DFT results

the dissociation of adsorbed Al(CH3CH(CH2)CH3)2Br into adsorbed Al(CH3CH(CH2)CH3)Br and CH3CH(CH2)CH3 on Al/Sc-terminated Al3Sc(111) was studied in rev-vdW-DF2, where its aluminum-carbon distance in the activated complex (bond being broken) equals 2.77 Å, its ν‡ (magnitude of the imaginary frequency, fixed slab) equals 108 1/cm, its q_ads(TS), net Bader charge equals -1.23 e and its ZPE correction to the forward barrier equals -0.01 eV. Within rev-vdW-DF2, the reaction Al(C2H5)(EtCp)* → Al(EtCp)* + C2H5* on Al/Co-terminated CoAl(110) is found to have an aluminum-carbon distance in the activated complex (bond being broken) of 2.59 Å, a ν‡ (magnitude of the imaginary frequency, fixed slab) of 108 1/cm, a q_ads(TS), net Bader charge of -0.37 e and a ZPE correction to the forward barrier of -0.01 eV. the reaction AlH(Cp)* → AlH* + (Cp)* on Al-terminated Al3Ta(110) was studied in rev-vdW-DF2 (remark: the saddle has no imaginary mode on a rigid slab), where its aluminum-carbon distance in the activated complex (bond being broken) equals 3.08 Å, its q_ads(TS), net Bader charge equals -0.74 e and its ZPE correction to the forward barrier equals -0.03 eV. Within rev-vdW-DF2, the reaction Al(CH3CH(CH2)CH3)* + H* → Al* + CH3CH(CH3)CH3* on Al/Ir-terminated IrAl(110) is found to have an aluminum-carbon distance in the activated complex (bond being broken) of 2.17 Å, a transition-state C–H distance for the bond being formed of 1.42 Å, a ν‡ (magnitude of the imaginary frequency, fixed slab) of 1257 1/cm, a q_ads(TS), net Bader charge of 1.23 e and a ZPE correction to the forward barrier of -0.03 eV.